Simulation summary

- MgPd2PtO6 (Cmmm), Li on Mg's site, in equilibrium with the phases into which the crystal would decompose: r2SCAN with HSE06 band edges formation energy with Fermi level at valence band top (charge 0) 0.89 eV, formation energy with Fermi level at valence band top (charge -1) 0.90 eV
- (0001)-oriented Cr3InMn2Se8 surface (No. 166), terminated by a half layer of In, with Mn beneath: r²SCAN tensile surface stress averaged over directions 1.1 N/m
- Al2Ru3Si3 (No. 2), ruthenium antisite on the aluminum site, Wyckoff 2i, x = 0.05, y = 0.64, z = 0.27, growth conditions giving the defect its lowest formation energy: r2SCAN with HSE06 band edges formation energy with Fermi level in mid gap 2.31 eV
- Mg3TeSe2 (Cc), N on Te's site, in the growth that favours it most: r2SCAN+rVV10 with HSE06 band edges (remark: further charges may be stable) formation energy with Fermi level in mid gap 1.64 eV
- PtN2S2 (No. 12), sulfur-site vacancy: DD-RSH-CAM transition level above valence band (-1/-2) 2.80 eV, transition level below conduction band (-1/-2) 0.28 eV
- Hg3ZnS4 (P-43m), Hg vacancy, in the growth that favours it most: r2SCAN+rVV10 with HSE06 band edges (remark: further charges may be stable) formation energy with Fermi level in mid gap 1.77 eV
- Ba2SrWO6 (R-3), La on Ba's site: r2SCAN with HSE06 band edges (remark: further charges may be stable) unpaired electrons (charge +1) 0.00, unpaired electrons (charge 0) 1
- (100)-oriented Ba3Si4 surface (No. 136), Si-terminated, with 3 Si, Ba and 4 Ba beneath: r²SCAN work function 3.53 eV
- Ge0.625Mg0.375Se (Pnma), random alloy: r2SCAN+rVV10 (remark: The semilocal gap was 0.12 eV narrower at other k-points than at the end members' valleys, so the gap is too wide by about that) volume 21.7 Å³ per atom
- BaHfN2 (P4/nmm), (101) surface, ending in Ba over N, from the bulk band edges: r²SCAN ionization potential 2.65 eV
- Mn12Tm (No. 119), dilute-limit Cr incorporation: r²SCAN (remark: it replaces Mn; 4f moments left out) heat of solution at saturation 0.09 eV, change of volume 0.5 Å³ per solute atom, solute moment 3.1 μB
- As2SeS2 (No. 14), fluorine incorporated on the sulfur sublattice, 4e site (0.37, 0.63, 0.38): HSE06 (remark: further charges may be stable) transition level above valence band (+1/-1) 1.21 eV, transition level below conduction band (+1/-1) 0.58 eV
- SnAl4O7 (No. 31), aluminum antisite on the tin site: r2SCAN with HSE06 band edges transition level above valence band (+1/0) 2.95 eV, transition level below conduction band (+1/0) 1.72 eV, transition level above valence band (0/-1) 4.38 eV, transition level below conduction band (0/-1) 0.28 eV
- SnSrS3 (No. 62), antimony incorporated on the tin sublattice: HSE06 transition level above valence band (+1/0) 0.99 eV, transition level below conduction band (+1/0) 0.62 eV, transition level above valence band (0/-1) 1.07 eV, transition level below conduction band (0/-1) 0.54 eV
- Sr2RuIrO6 (R-3), (10-11) surface, ending in half a plane of Ru over O: r²SCAN outer atoms move out from slab middle (Ru) -0.70 Å
- (101)-oriented TiBi2O5 surface (No. 62), terminated by a half layer of O, with O, Ti, a half layer of O and Bi beneath, from the bulk band edges: HSE06 ionization potential 7.07 eV